Calculated properties

Within rev-vdW-DF2, interstitial Ga inside the layer in free-standing monolayer GaSe (remark: the same atoms are lower as another defect; such values missed their lab check) is found to have a (+1/0) charge transition level above the VBM of 1.19 eV, a donor ionization energy (+1/0) of 0.67 eV, an ε(+1/0) vs. vacuum of -4.82 eV, an acceptor ionization energy (0/-1) of 1.47 eV, a (0/-1) charge transition level below the CBM of 0.40 eV and an ε(0/-1) vs. vacuum of -4.55 eV. Y on Be's site in wurtzite BeO in P63mc was studied in r²SCAN with HSE06 band edges (remark: less sure for a partly filled d or f shell; the host's gap may be too narrow; this method missed its lab check), where its acceptor ionization energy (0/-1) equals 8.42 eV and its (0/-1) charge transition level below the CBM equals 1.15 eV.